DFT results

According to DFT (r2SCAN), KPd2O3 in R-3m, no. 166 has a bulk over shear modulus of 2.28, a longitudinal sound speed of 4.72 km/s, a transverse sound speed of 2.48 km/s, a mean sound speed of 2.78 km/s, a Debye temperature of 324 K and a minimum lattice thermal conductivity of 0.83 W/(m K). At the DFT (r2SCAN) level, Ba2Pd6BP in R-3m, no. 166 (remark: metallic, and in good metals electrons carry most of the heat) shows a bulk over shear modulus of 4.72, a longitudinal sound speed of 3.97 km/s, a transverse sound speed of 1.61 km/s, a mean sound speed of 1.83 km/s, a Debye temperature of 204 K and a minimum lattice thermal conductivity of 0.56 W/(m K). At the DFT (r2SCAN) level, La2Ir4GaP3 in P-4m2, no. 115 (remark: metallic, and in good metals electrons carry most of the heat) shows a bulk over shear modulus of 2.68, a longitudinal sound speed of 4.83 km/s, a transverse sound speed of 2.41 km/s, a mean sound speed of 2.70 km/s, a Debye temperature of 311 K and a minimum lattice thermal conductivity of 0.80 W/(m K). At the DFT (r2SCAN) level, Co7Ni in Fm-3m (remark: metallic, and in good metals electrons carry most of the heat) shows a bulk over shear modulus of 2.30, a longitudinal sound speed of 6.05 km/s, a transverse sound speed of 3.18 km/s, a mean sound speed of 3.55 km/s, a Debye temperature of 479 K and a minimum lattice thermal conductivity of 1.4 W/(m K). At the DFT (r2SCAN) level, Gd2Si4CN6 in P21/c, no. 14 shows a bulk over shear modulus of 1.66, a longitudinal sound speed of 7.51 km/s, a transverse sound speed of 4.34 km/s, a mean sound speed of 4.82 km/s, a Debye temperature of 629 K and a minimum lattice thermal conductivity of 1.7 W/(m K). At the r2SCAN+rVV10 level, KGaCl4 in Pnna shows a bulk over shear modulus of 2.11, a longitudinal sound speed of 3.07 km/s, a transverse sound speed of 1.65 km/s, a mean sound speed of 1.85 km/s, a Debye temperature of 182 K and a minimum lattice thermal conductivity of 0.39 W/(m K). According to DFT (r2SCAN), Y(BH4)3 in Fm-3c has a bulk over shear modulus of 1.71, a longitudinal sound speed of 6.51 km/s, a transverse sound speed of 3.73 km/s, a mean sound speed of 4.15 km/s, a Debye temperature of 566 K and a minimum lattice thermal conductivity of 1.6 W/(m K). At the DFT (r2SCAN) level, SrPdAu in Imma, no. 74 (remark: metallic, and in good metals electrons carry most of the heat) shows a bulk over shear modulus of 2.63, a longitudinal sound speed of 3.59 km/s, a transverse sound speed of 1.81 km/s, a mean sound speed of 2.02 km/s, a Debye temperature of 217 K and a minimum lattice thermal conductivity of 0.52 W/(m K). According to DFT (r2SCAN), K2SnO2 in P212121, no. 19 has a bulk over shear modulus of 1.44, a longitudinal sound speed of 3.71 km/s, a transverse sound speed of 2.23 km/s, a mean sound speed of 2.46 km/s, a Debye temperature of 263 K and a minimum lattice thermal conductivity of 0.58 W/(m K). According to r2SCAN+rVV10, Ba6RhO in P-31m, no. 162 (remark: metallic, and in good metals electrons carry most of the heat) has a bulk over shear modulus of 2.53, a longitudinal sound speed of 2.08 km/s, a transverse sound speed of 1.06 km/s, a mean sound speed of 1.19 km/s, a Debye temperature of 99 K and a minimum lattice thermal conductivity of 0.18 W/(m K). According to DFT (r2SCAN), Ni9Al3C in P4/mmm, no. 123 (remark: metallic, and in good metals electrons carry most of the heat) has a bulk over shear modulus of 2.32, a longitudinal sound speed of 6.60 km/s, a transverse sound speed of 3.45 km/s, a mean sound speed of 3.86 km/s, a Debye temperature of 520 K and a minimum lattice thermal conductivity of 1.5 W/(m K). At the DFT (r2SCAN) level, BaSnF4 in Amm2 shows a bulk over shear modulus of 2.73, a longitudinal sound speed of 3.65 km/s, a transverse sound speed of 1.81 km/s, a mean sound speed of 2.03 km/s, a Debye temperature of 227 K and a minimum lattice thermal conductivity of 0.57 W/(m K). At the DFT (r2SCAN) level, Mg4NiIr in P4/mmm, no. 123 (remark: metallic, and in good metals electrons carry most of the heat) shows a bulk over shear modulus of 1.48, a longitudinal sound speed of 4.83 km/s, a transverse sound speed of 2.88 km/s, a mean sound speed of 3.19 km/s, a Debye temperature of 371 K and a minimum lattice thermal conductivity of 0.90 W/(m K). According to r2SCAN+rVV10, C20H30MnN16O4S2 in P-1, no. 2 has a bulk over shear modulus of 3.15, a longitudinal sound speed of 3.64 km/s, a transverse sound speed of 1.72 km/s, a mean sound speed of 1.94 km/s, a Debye temperature of 268 K and a minimum lattice thermal conductivity of 0.85 W/(m K). According to r2SCAN+rVV10, Ga2S3 in Cmc21 has a bulk over shear modulus of 2.02, a longitudinal sound speed of 4.34 km/s, a transverse sound speed of 2.37 km/s, a mean sound speed of 2.64 km/s, a Debye temperature of 290 K and a minimum lattice thermal conductivity of 0.69 W/(m K). At the DFT (r2SCAN) level, YScRuIn in P4mm, no. 99 (remark: metallic, and in good metals electrons carry most of the heat) shows a bulk over shear modulus of 2.01, a longitudinal sound speed of 4.69 km/s, a transverse sound speed of 2.57 km/s, a mean sound speed of 2.86 km/s, a Debye temperature of 308 K and a minimum lattice thermal conductivity of 0.71 W/(m K).